Calculated properties

Sr₂As (Pnnm)
functional: r2SCAN+rVV10
field gradient Vzz (Sr): 8.71 ×10²¹ V/m²
field gradient's asymmetry (Sr): 0.97
quadrupole coupling size (Sr): 64.2 MHz
highest NQR line (Sr): 9.84 MHz
field gradient Vzz (As): -3.71 ×10²¹ V/m²
field gradient's asymmetry (As): 0.66

Cs2AgNbS4 (Fddd)
functional: r2SCAN+rVV10
field gradient Vzz (Nb): 1.36 ×10²¹ V/m²
field gradient's asymmetry (Nb): 0.09
quadrupole coupling size (Nb): 10.5 MHz
highest NQR line (Nb): 1.76 MHz
field gradient Vzz (S): 4.48 ×10²¹ V/m²
field gradient's asymmetry (S): 0.48

Sr₂RuTaO₆ (C2/m)
functional: DFT (r2SCAN)
field gradient Vzz (Sr): -1.66 ×10²¹ V/m²
field gradient's asymmetry (Sr): 0.62
quadrupole coupling size (Sr): 12.2 MHz
highest NQR line (Sr): 1.97 MHz
field gradient Vzz (Ru): -8.78 ×10²¹ V/m²
field gradient's asymmetry (Ru): 0.40

Cs₂NaCrH₆ (P3̄m1)
functional: DFT (r2SCAN)
field gradient Vzz (H): 0.56 ×10²¹ V/m²
field gradient's asymmetry (H): 0.23
quadrupole coupling size (H): 0.039 MHz
highest NQR line (H): 0.031 MHz

Sr₂MgIn₃Sn₄ (P4̄m2)
functional: DFT (r2SCAN)
field gradient Vzz (Sr): -0.38 ×10²¹ V/m²
field gradient's asymmetry (Sr): 0.39
quadrupole coupling size (Sr): 2.80 MHz
highest NQR line (Sr): 0.461 MHz
field gradient Vzz (Mg): -0.17 ×10²¹ V/m²
field gradient's asymmetry (Mg): 0.00

AuSnSbTe₃ (P2₁/m)
functional: r2SCAN+rVV10
field gradient Vzz (Sn): 6.21 ×10²¹ V/m²
field gradient's asymmetry (Sn): 0.69
field gradient Vzz (Sb): 1.60 ×10²¹ V/m²
field gradient's asymmetry (Sb): 0.95
quadrupole coupling size (Sb): 21.0 MHz
highest NQR line (Sb): 5.59 MHz

RaAuF₆ (P1̄)
functional: DFT (r2SCAN)
field gradient Vzz (Ra): -19.2 ×10²¹ V/m²
field gradient's asymmetry (Ra): 0.39

FeCo₂ (I4/mmm)
functional: DFT (r2SCAN)
field gradient Vzz (Fe): 1.41 ×10²¹ V/m²
field gradient's asymmetry (Fe): 0.00
field gradient Vzz (Co): -0.82 ×10²¹ V/m²
field gradient's asymmetry (Co): 0.00
quadrupole coupling size (Co): 8.35 MHz
highest NQR line (Co): 1.79 MHz

BaNbO₂N (P4/mmm)
functional: DFT (r2SCAN)
field gradient Vzz (N): -3.20 ×10²¹ V/m²
field gradient's asymmetry (N): 0.00
quadrupole coupling size (N): 1.58 MHz
highest NQR line (N): 1.19 MHz

Ca₂MgWN₄ (Pmn2₁)
functional: DFT (r2SCAN)
field gradient Vzz (Ca): -2.80 ×10²¹ V/m²
field gradient's asymmetry (Ca): 0.26
quadrupole coupling size (Ca): 2.76 MHz
highest NQR line (Ca): 0.587 MHz
field gradient Vzz (Mg): -0.61 ×10²¹ V/m²
field gradient's asymmetry (Mg): 0.90

V₇Cr (I4/mmm)
functional: DFT (r2SCAN)
field gradient Vzz (Cr): 0.00 ×10²¹ V/m²

CaCuZn (C2/m)
functional: DFT (r2SCAN)
field gradient Vzz (Ca): 0.66 ×10²¹ V/m²
field gradient's asymmetry (Ca): 0.21
quadrupole coupling size (Ca): 0.650 MHz
highest NQR line (Ca): 0.139 MHz
field gradient Vzz (Cu): 1.98 ×10²¹ V/m²
field gradient's asymmetry (Cu): 0.54